DFT results

According to rSCAN, BiSbO4 (Cmc21) (remark: doubtful: it includes the strain energy of another functional's geometry) has a formation energy of -1.54 eV per atom.
According to PET-OMat-S (machine-learned potential), tetragonal Ag₄MoTe₄ (I-42m) has a formation energy of 0.03 eV per atom.
At the PBEsol level, monoclinic AuO₆SbSr₂ (C2/m) shows a formation energy of -1.91 eV per atom.
At the HSE06 level, orthorhombic PbRb₂Te₂ (Ibam) (remark: doubtful) shows an electron effective mass of 0.91 electron masses.